Computed values

formula & space group & theory & remark & energy of mixing ΔE_mix (reference states: HfS2 and HfTe2, both in space group P-3m1) [meV per atom] \\
\hline
Hf4Te7S & P3m1 & HSE06+D3(BJ) & doubtful: it includes the strain energy of another functional's geometry & 12.78 \\